Simulation summary

With r2SCAN+rVV10, we obtain for MoTeO6 in R-3 a net moment of 0.00 μB/atom.
Calculations on the CuMgSn(001) surface in No. 129 with RPBE yield an adsorption energy of H by RPBE of 0.37 eV.
Calculations on a 2H-C layer 20 µm thick doped at 2×10¹⁵ cm⁻³ with VASP (PBE) yield a breakdown voltage of 4810 V and an electrons' drift velocity at breakdown of 1.52 10⁷ cm/s.
Calculations on 0.5-micron-thick (GeSi)(Si) with 2E15/cm³ doping with VASP (PBE) (remark: an upper limit) yield a log10 of the tunnelling current at breakdown of -20 A/cm².
With VASP (PBEsol with hybrid band edges), we obtain for SnS grown at 490 °C (anion share 1) with Na at a doping level of 10^20.15 cm⁻³ a log10 of the holes per cm³ of 20.15, an acceptor level of 0.00140 eV, a log10 of the compensating charge per cm³ of 15.45 and a supersaturation of -0.0239 eV.
With HSE06 hybrid DFT, we obtain for TlTcO4 in I41/a a computed band gap of 2.83 eV.
With r2SCAN+rVV10, we obtain for LiAgO2 in C2/m an energy of formation of -0.89 eV/atom.
With r2SCAN meta-GGA, we obtain for the BeCMg(001) surface in No. 129 a surface energy of 0.98 J/m2.
Calculations on potassium pertechnetate in No. 62 with r2SCAN meta-GGA yield a computed band gap of 3.88 eV.
Calculations on Ca$_3$Cu$_2$Si$_2$ in No. 71 with r2SCAN meta-GGA yield a net moment of 0.00 μB/atom.
With GGA-PBE, we obtain for the Ga$_2$SrY(001) surface in No. 59 a work function of 2.39 eV.
Calculations on InP: InP with 2 N added, and 2 In and 1 P removed, structure 43dad5 with our DFT code (PBEsol) yield an energy from the start of 0.08 eV.
With r2SCAN+rVV10, we obtain for I$_4$Rb in No. 14 (NSP calculation) an energy of formation of -0.66 eV/atom.
Calculations on the CrB-type RhTh(010) surface with r2SCAN+rVV10 yield a work function of 4.00 eV.
In experiments on GaTe (C2/m), the ionisation energy is 4.95 eV. Calculations on the monoclinic gallium(II) telluride(20$\bar{1}$) surface in No. 12 with HSE06, with the vacuum from r2SCAN+rVV10 yield an ionisation energy by HSE06 of 4.91 eV and an electron affinity by HSE06 at the most stable face of 3.39 eV.
With r2SCAN meta-GGA, we obtain for HfO2: monoclinic HfO2 with 1 Al added, and 1 Hf and 2 O removed, in charge state +1, structure d1b8ed an energy from the start of -0.08 eV.
With r2SCAN+rVV10, we obtain for Sr3SnSe4 in R-3m a binding energy of a hydrogen-like donor of 8.15 meV, an orbital radius of a hydrogen-like donor of 30.0 Å and a static permittivity that screens a point charge of 30.2.
Calculations on CaMgS$_4$Si in No. 62 with r2SCAN+U ΔSCF, scaled to measurement yield an estimated energy of Eu²⁺'s lowest 4f-5d absorption of 2.41 eV.
With r2SCAN meta-GGA, we obtain for tripotassium vanadate in No. 62 an energy of formation of -2.37 eV/atom.
Calculations on the HO–Si–O–Si–CN dimer under +1% strain with GGA-PBE yield a strain and crowding energy of 0.01 eV per dimer and an ionisation energy of 6.51 eV.
Calculations on PTcZr in No. 189 with GGA-PBEsol yield a net moment of 0.00 μB/atom.
With optB86b-vdW, we obtain for ordered GaAlSe$_{0.5}$S$_{2.5}$ in No. 26 a density of 3.55 g/cm³ and an energy above competing phases of 17 meV/atom.
Calculations on GdNi2 in Fd-3m with r2SCAN meta-GGA yield an energy of formation of -0.33 eV/atom.
With r2SCAN+rVV10, we obtain for CeO$_6$Zr$_2$ in No. 59 a hole self-trapping energy of 0.55 eV and a depth of the self-trapped hole's level of 1.74 eV.
With our DFT code (r2SCAN), we obtain for MoTe2, doped with 10^20.35 cm⁻³ Nb, grown at 800 °C with anion share 0.6 and 10^−4 bar of hydrogen, annealed at 675 °C a log10 of the holes per cm³ of 20.35, an acceptor level of 0.0649 eV, a log10 of the solubility per cm³ of 21.07 and a supersaturation of -0.329 eV.
With r2SCAN+rVV10, we obtain for AsBa$_2$I in No. 166 a volume of 41.2 Å³/atom.
Calculations on WS2 with 20% MoS2, doped with 10^20.6 cm⁻³ Nb, grown at 700 °C with anion share 0.8 with our DFT code (r2SCAN) yield a log10 of the holes per cm³ of 20.60 and a supersaturation of 0.000785 eV.
Calculations on the (100) surface of rock-salt YS in Fm-3m with GGA-PBE yield a surface energy of 0.53 J/m2.
Calculations on ThAl2Si in P-3m1 with r2SCAN meta-GGA yield a computed band gap of 0.00 eV.
Calculations on AlGeLa$_2$ in No. 59 with GGA-PBE yield a largest atomic moment of 0.12 μB, a magnetisation of 0.03 T, a size of the spin polarisation at Fermi level of 3 % and a lead of parallel spins over the best other order of 9.1 meV per magnetic atom.
With HSE06, with the vacuum from r2SCAN, we obtain for the (010) surface of M'-LuTaO4 in P2/c an electron affinity by HSE06 of 3.07 eV and an ionisation energy by HSE06 of 8.86 eV.
With GGA-PBE, we obtain for BaN$_2$Ta in No. 166 a density of 9.87 g/cm³, a cohesive energy of 6.00 eV/atom and a states at Fermi level of 0.34 per eV per atom.